Calculated properties

Formula; Case; Functional; Remark; net Co growth per cycle at 100 °C [atoms/nm²]; net Si growth per cycle at 100 °C [atoms/nm²]; net Co growth per cycle at 200 °C [atoms/nm²]; net Si growth per cycle at 200 °C [atoms/nm²]
thermal ALD of CoSi₂ on Co/Si-terminated CoSi₂(110) using CoH(PF₃)₄ and then Si₃H₈; doses: 10 Pa for 2 s then 100 Pa for 10 s, with 5 s purges; a mean-field microkinetic model on optB88-vdW//rev-vdW-DF2 (worse than guessing on published processes); "this model missed its lab check; growth from the precursor alone may be false; some by-products' volatility is assumed; no growth of CoSi2, with solid SiP favoured; that may be false, as this functional puts deposition too far uphill"; 0.00; 0.00; 0.00; 0.0053